Calculated properties

[DFT (r2SCAN)] Sn2YCa in P4/mmm, As dopant on a Sn site, 1 in 16: energy of substitution = -0.55 eV
[DFT (r2SCAN)] Be12Pd in I4/mmm, neutral Pd vacancy, 52-atom cell: mean radial displacement of the defect's first coordination shell (positive outward) = -0.009 Å, maximum atomic displacement in the host lattice = 0.043 Å
[SevenNet-0 (machine-learned potential)] Ni3Pd3CoMn in P4mm, Mg dopant on a Mn site, 1 in 4: energy of substitution = -0.56 eV
[DFT (LDA)] BiNbTi6 in Amm2: DOS near EF (about ±0.4 eV) = 1.281 states/eV per atom
[PET-OMAD-S (machine-learned potential)] Y2AgSe in Cmcm, (110) surface, 11.7 Å film: surface energy σ = 1.08 J/m²
[DFT-PBEsol] Pt7Sc3Si4 in P-1, neutral Pt vacancy defect (next to 5 Pt, 4 Sc and 3 Si), 28-atom cell: DOS near EF (about ±0.4 eV) = 0.475 states/eV per atom
[DFT (LDA)] Cu5AgP in P4/mmm, Te dopant on a P site, 1 in 4 (remark: doubtful: it includes the strain energy of another functional's geometry): energy of substitution = 1.68 eV
[hybrid DFT (HSE06)] PdRh5Mn6(010) surface in Cmmm, 6.4 Å film: E_vac − EF = 4.46 eV
[DFT (LDA)] pyrite-type FeTe2 in Pa-3: DOS near EF (about ±0.4 eV) = 0.942 states/eV per atom
[hybrid DFT (HSE06)] Sn2CdBeAs4 in I-4, Si dopant on a Sn site (site 2 of 2), 1 in 8 (remark: doubtful: it includes the strain energy of another functional's geometry): energy of substitution = -0.02 eV
[DFT (r2SCAN)] Pd4RhCa5(110) surface in P4/mmm, 9.9 Å film: DOS near EF (about ±0.2 eV) = 0.372 states/eV per atom
[hybrid DFT (HSE06)] CdF2(110) surface in P4_2/mnm, 18.1 Å film: average nearest-neighbor distance ⟨dNN⟩ = 2.207 Å, distance between the top and bottom atomic planes of the slab = 17.27 Å, minimum distance between any two atoms = 2.140 Å
[hybrid DFT (HSE06)] Ti2Cr2AlC3 in P63/mmc: DOS near EF (about ±0.4 eV) = 0.176 states/eV per atom, spin polarization near the Fermi level = -3.86 %, maximum local spin moment = 2.361 μB
[DFT-PBEsol] WSrO4 in C2/c, Sn dopant on a W site, 1 in 4 (remark: doubtful: it relaxed to a cell whose proportions differ from the given one's by over 8%): net spin magnetic moment per cell = 2 μB, maximum local spin moment = 0.478 μB
[DFT (r2SCAN)] Ca2NbPt3Ge4 in P-4m2: DOS near EF (about ±0.4 eV) = 0.418 states/eV per atom
[hybrid DFT (HSE06)] ordered Cd0.125Zn0.875Te in P3m1, Ga dopant on a Zn site (site 5 of 7), 1 in 21 (remark: doubtful: the run may have ended in a false, metastable or unconverged electronic or spin state): computed max. energy gap near EF = 1.052 eV, computed electronic gap between occupied and empty levels = 0.000 eV, net spin magnetic moment per cell = 0.500 μB, maximum local spin moment = 0.127 μB
[DFT (r2SCAN)] GaBa2AsO in P-1, neutral Ga vacancy defect, 30-atom cell, from the pure elements: E_f = 1.26 eV
[SevenNet-l3i5+D3(BJ) (machine-learned potential)] TaAs in I4_1md, Zr dopant on a Ta site, 1 in 18: energy of substitution = -1.09 eV
[hybrid DFT (HSE06)] Re4YSi2(001) surface in P4_2/mnm, 6.2 Å film: DOS near EF (about ±0.2 eV) = 0.546 states/eV per atom
[SevenNet-l3i5 (machine-learned potential)] D022 VPt3 in I4/mmm, Sn substituting for V, 1 in 9: energy of substitution = 0.44 eV
[HSE12s] ZnRb2AsH(010) surface in P2_1/m, 8.4 Å film: computed energy gap = 1.44 eV
[DFT-PBEsol] GaAl5P3Sb3 in Pmm2, neutral P-on-Al antisite (next to 4 P), 24-atom cell, from the pure elements: E_f = 2.60 eV
[BLYP] In2AuNi2 in P4/mbm, Pb dopant on an In site, 1 in 12 (remark: doubtful: it includes the strain energy of another functional's geometry): energy of substitution = 0.70 eV
[optB88-vdW] ordered Ta0.5Nb0.5WS4 in P-6m2, Sb dopant on a S site (site 2 of 4), 1 in 24: DOS near EF (about ±0.4 eV) = 0.514 states/eV per atom
[DFT (r2SCAN)] CoAsTe(001) surface in P2_13, 11.8 Å film: surface energy σ = 0.86 J/m²
[SCAN+rVV10] Ni2Mg5Sr in C2/m: DOS near EF (about ±0.4 eV) = 0.532 states/eV per atom
[r²SCAN+D3(BJ)] Sn2HfF8, neutral Sn vacancy in a sheet, 33-atom cell, from the pure elements: E_f = 2.47 eV
[HISS] W5V3(110) surface in P4/mmm, 10.9 Å film: computed energy gap = 0.00 eV
[DFT (r2SCAN)] V5S8 in C2/m, P dopant on a vanadium site (site 1 of 3), 20% P: c-axis length = 8.063 Å, mean distance between the dopant and its 6 nearest neighbours = 2.482 Å
[hybrid DFT (HSE06)] NiCdF4, slab model of the (010) surface, about 10 Å thick ({110} on the underlying tetragonal axes), with Cl for the outermost F: VBM depth below vacuum = 7.32 eV
[DFT (r2SCAN)] BaFeTeO6 in P312, (11-20) surface, 5.1 Å film: average nearest-neighbor distance ⟨dNN⟩ = 1.901 Å, distance between the top and bottom atomic planes of the slab = 4.528 Å, minimum distance between any two atoms = 1.649 Å
[DFT (r2SCAN)] HfMg14Ca in P-6m2, Li dopant on a Mg site (next to 2 Ca and 10 Mg), 1 in 28: DOS near EF (about ±0.4 eV) = 0.514 states/eV per atom